Computed values

With PBEsol, we obtain for NaCl-type lanthanum monophosphide (pressurized to 4 GPa) a Poisson's ratio (Voigt–Reuss–Hill average) of 0.276, a polycrystalline P-wave velocity of 5.351 km s⁻¹, a v_t (polycrystal) of 2.978 km s⁻¹ and a θ_D from elastic constants of 335.6 K.